First-principles data

According to HSE06 on r²SCAN geometries, an O atom (bonded to 1 In and 3 Zn; 3.66 Å from the defect) at interstitial H (charge -1; as a hydroxyl; nearest metals Zn at 2.5 Å, Ga at 2.7 Å, Zn at 2.7 Å, In at 2.9 Å and In at 2.9 Å) in amorphous In-Ga-Zn-O (In:Ga:Zn = 2:1:3) (remark: such values missed their lab check; a learned potential made the glass; it may ionize in a larger cell; metals trap two of the electrons, and in HSE06 such forms are almost never as stable as charge +1; includes a lasting rearrangement of the glass) has a ¹⁷O quadrupole coupling C_Q (eQV_zz/h) of -2.99 MHz.
At the RPBE on r²SCAN geometries level, Zn impurity in Al3Ru2 [I4/mmm, tetragonal] (element-rich limits at μ_i = μ_i(pure element) or where a vacancy formation energy reaches zero, other compounds neglected) (remark: the same calculation in r2SCAN missed its lab check; this route is in doubt) shows an activation energy for Ru-vacancy-mediated diffusion at equilibrium under Ru-rich conditions, referenced to the most stable site of 6.53 eV, an equilibrium E_a for Al-vacancy-assisted diffusion from the ground-state site, Ru-rich of 2.56 eV, an equilibrium E_a for Ru-vacancy-assisted diffusion from the ground-state site, Al-rich of 3.35 eV and an activation energy for Al-vacancy-mediated diffusion at equilibrium under Al-rich conditions, referenced to the most stable site of 4.99 eV.
According to DFT-r2SCAN, Ga migration by the vacancy mechanism in Ta [Im-3m] (on Ta's site, paired with a vacancy of Ta) has a net atomic charge of Ga from Bader analysis, lowest-energy state of -0.89 e, a magnetic moment of Ga in the lowest-energy state of 0 μB, a ground-state relaxation volume of -10.7 Å3 and a minimum Ga-Ta distance in the ground state of 2.85 Å.
At the r²SCAN-D4/SMD//B3LYP-D4 level, the aqueous oxidation of the Si-Si bond of SiH2(SiH3)-SiH3 (a silicon cluster model) by H2O2 with H3O⁺ (+3 explicit H2O, [preassociated etchant] = 1 M, one-step oxidation) (remark: this method missed its lab check) shows a G_TS − G_reactants (separated reactants) for making 2 Si-O bonds, breaking Si-Si and O-O and transferring 2 H, at 25 °C of 95.9 kJ/mol.
At the rev-vdW-DF2 level, CH3O adsorbed on Ru(0001) precovered with 1.3 dmbd per nm² (1.59 nm² cell, dmbd: 2,3-dimethylbutadiene) (remark: this method missed its lab check on clean surfaces) shows a formation energy (gas-phase references: CH4, H2O, H2) of 0.44 eV.
At the r²SCAN+rVV10 level, initially bare Ir(100), after adsorbing 13.6 Br per nm² (1.18 nm² cell) (remark: a rebuilt layer, which a real surface needn't reach) shows a broken backbonds per supercell of 16.
According to r²SCAN+rVV10 with PBEsol's Born charges and ε∞, perovskite BaZrO3 with 1 Bi and 1 K for Ba per 8 formula units (most stable configuration found, fully relaxed, Pm symmetry, pseudocubic a ≤ b ≤ c, clamped single-domain values at 0 K) (remark: not checked against measurements; the cell is polar, so this may be a frozen ferroelectric's response) has an a-axis large-signal dielectric constant κ for a ±1 MV/cm field swing of 41.3, a P_ind along a at 1 MV/cm of 3.57 μC/cm² and a capacitive energy density at an a-axis electric field of 1 MV/cm of 1.79 J/cm³.
According to LDA on r²SCAN+rVV10 geometries, an isolated slab with 6 metal-atom layers built from bulk P21/c HfO2 in the (-111) orientation (with 2 H2O taken up on each face, doped with 1 La for Hf and 1 interstitial H per 44 Å² cell, dopants in the outermost cation layer) (remark: not checked against measurements; sensitive to the arrangement of H) has a change in vacuum-level discontinuity on dopant incorporation (surface near the dopants minus remote surface) of -0.18 eV.